When the lithium hexafluoroniobate(10-14) surface in R-3, No. 148 (top layer a half-occupied layer of F, then a half-occupied layer of F and LiNbF2) is calculated with DFT (r2SCAN), the surface energy is 0.24 J/m². We ran r2SCAN+rVV10 on the tetradymite-type Sb2Te2Se(01-111) surface (top layer Te, then Sb) and found that its surface energy is 0.31 J/m². We ran DFT (r2SCAN) on the AgPS(100) surface in Pnma, No. 62 (top layer S, then Ag) and found that its surface energy is 0.27 J/m². When the (001) surface of AgP2 in P21/c (ending in P over Ag) is calculated with DFT (r2SCAN), the surface energy is 0.72 J/m². We ran DFT (r2SCAN) on the strontium diselenite(100) surface in P-1, No. 2 (top layer O, then O and 2 Se) and found that its surface energy is 0.36 J/m². When the NaCl-type holmium monoselenide(110) surface (top layer a half-occupied layer of HoSe, then HoSe) is calculated with DFT (r2SCAN), the surface energy is 0.84 J/m². We ran r2SCAN+U on the Cs6Cr2O7(10-2) surface in P21/c, No. 14 (top layer CsO, then Cs) (remark: The ionisation energy lies outside the usual range, so it may be wrong) and found that its surface energy is 0.22 J/m². We ran DFT (r2SCAN) on the In3S4(111) surface in Fd-3m, No. 227 (top layer a half-occupied layer of In, then In and 3 S) and found that its surface energy is 0.03 J/m². When the YCuS2(001) surface in Pnma, No. 62 (top layer Cu, then a half-occupied layer of S and 2 Y) is calculated with DFT (r2SCAN), the surface energy is 0.56 J/m². When the Ag6CrSiO8(112) surface in I41/amd, No. 141 (top layer Ag, then AgO2) is calculated with DFT (r2SCAN), the surface energy is 0.52 J/m². When the beta-trigermanium tetranitride(0001) surface (top layer Ge3N4, then Ge3N4) is calculated with DFT (r2SCAN), the surface energy is 2.27 J/m². When the pyrite-type magnesium ditelluride(210) surface in Pa-3, No. 205 (top layer a half-occupied layer of Mg, then Te) is calculated with r2SCAN+rVV10, the surface energy is 0.56 J/m². When the WO(SO4)2(100) surface in P21/c, No. 14 (top layer O, then O) is calculated with r2SCAN+rVV10, the surface energy is 0.13 J/m². When the CaCu2S2(0001) surface in P-3m1, No. 164 (top layer Cu, then S) is calculated with DFT (r2SCAN), the surface energy is 0.43 J/m². When the C14 HfAl2(10-10) surface (top layer Hf2Al, then 2 Al) is calculated with DFT (r2SCAN), the surface energy is 1.84 J/m². We ran DFT (r2SCAN) on the (010) surface of V2S3 in P-1 (ending in half a plane of VS2 over half a plane of VS2 and V2S2) and found that its surface energy is 0.76 J/m². When the SrZr4(PO4)6(10-14) surface in R-3, No. 148 (top layer O, then ZrO) is calculated with DFT (r2SCAN), the surface energy is 1.10 J/m². When the CuAgGa4(100) surface in P4/mmm, No. 123 (top layer a half-occupied layer of CuGa2, then AgGa2) is calculated with DFT (r2SCAN), the surface energy is 0.93 J/m². We ran DFT (r2SCAN) on the Y2ScN3(10-11) surface in P-3m1, No. 164 (top layer a half-occupied layer of Sc, then N) and found that its surface energy is 1.72 J/m². When the BaW2O6(001) surface in C2/m, No. 12 (top layer a half-occupied layer of Ba, then 3 O) is calculated with r2SCAN+U, the surface energy is 0.72 J/m². We ran DFT (r2SCAN) on the juangodoyite Na2Cu(CO3)2(102) surface in P21/c, No. 14 (top layer NaO, then O) and found that its surface energy is 0.42 J/m². When the YBO2Se(110) surface in Cmc21, No. 36 (top layer Se, then Y) is calculated with DFT (r2SCAN), the surface energy is 0.43 J/m². We ran DFT (r2SCAN) on the Sr2Ag(AsO4)2(310) surface in C2/m, No. 12 (top layer 2 O, then O) and found that its surface energy is 0.50 J/m². When the (20-1) surface of Cr5Se8 in C2/m (ending in Se over Cr, Se and Se) is calculated with DFT (r2SCAN), the surface energy is 0.26 J/m².